ordered Ba<sub>0.25</sub>Sr<sub>0.75</sub>C<sub>2</sub> (space group C2, No. 5)
functional: PBEsol
shear modulus (Hill average): 11.62 GPa
Young's modulus (Hill average): 32.29 GPa
highest zone-centre vibration of the computed cell: 1873 cm⁻¹
energy of mixing from BaC2 and SrC2 in the C2/c structure: 4.442 meV/atom
Poisson's ratio (Hill average): 0.390
longitudinal speed of sound in a polycrystal: 4.292 km/s